Within HSE06, a neutral In monovacancy (V$_{In}$) (site 1 of 2) in In$_{2}$Ga$_{3}$P$_{4}$Sb (space group P1, no. 1) (30 atoms per supercell) is found to have a calculated gap between the highest occupied and lowest unoccupied levels of 0.000 eV and a maximum site-projected spin moment of 0.505 μ_B.
Within HSE06, S incorporated on the O sublattice (S$_{O}$) in Ba$_{2}$Y$_{2}$Ge$_{2}$O (space group I4/mmm, no. 139) (1/5 substitution) is found to have a calculated gap between the highest occupied and lowest unoccupied levels of 0.000 eV.